Simulation summary

When a C vacancy near the interface of SiO2 on 4H-SiC(1-100) (1.2 Å into the 4H-SiC from interface 2, at a site bonded to 4 Si) is calculated with HISS (remark: one site in one model; the carrier is trapped on other atoms nearby; involves a charge that breaks a bond of the interface's own; the same calculation in HSE06 missed its lab check), the Fermi level above the 4H-SiC VBM at which charge states 0 and -2 have equal formation energy is 3.19 eV.